First-principles data

Calculations on a complex of a substitutional sulfur impurity and the fluorine interstitial in diamond cubic Si [Fd-3m] (charge 0, spin 1/2, about Cs symmetry, nucleus: Si with 1 F at 1.62 Å and 3 Si at 2.32 to 2.33 Å, 4.42 Å from the atom with the most spin) with DD-PBE0 on HSE06 geometries (remark: probably depends on the cell's size; sensitive to the k-mesh; the isotropic part lacks core polarization) yield an isotropic ²⁹Si hyperfine coupling a of -17.8 MHz and an axial ²⁹Si hyperfine coupling b (A∥ = a + 2b) of -1.59 MHz.